First-principles data

According to r2SCAN meta-GGA, Sr substituting for Ba in BaGe6 (space group P21/m) (1 in 4) has a lattice constant a of 4.766 Å, a lattice constant b of 12.45 Å, a lattice constant c of 5.896 Å, a mean distance from the doped site to its 18 nearest neighbours of 3.579 Å and a change in volume per atom of -0.823 %.
At the r2SCAN meta-GGA level, Ag substituting for Al in chalcopyrite CuAlS2 (space group I-42d) (1 in 10) shows a lattice constant a of 5.315 Å, a lattice constant c of 10.53 Å, a mean distance from the doped site to its 4 nearest neighbours of 2.465 Å and a change in volume per atom of 1.223 %.
According to r2SCAN meta-GGA, zinc incorporated on the indium sublattice in In2BP3 (space group I-4m2) (on 1 of 10 sublattice sites) has a lattice constant a of 3.722 Å, a lattice constant c of 17.26 Å, a mean distance from the doped site to its 4 nearest neighbours of 2.338 Å and a change in volume per atom of -2.299 %.
According to r2SCAN meta-GGA, Pb7SSe4Te2 (space group Fmm2) (remark: doubtful: the k-mesh, or the interpolation on it, may be too coarse) has a lattice constant a of 6.206 Å and a lattice constant b of 6.305 Å.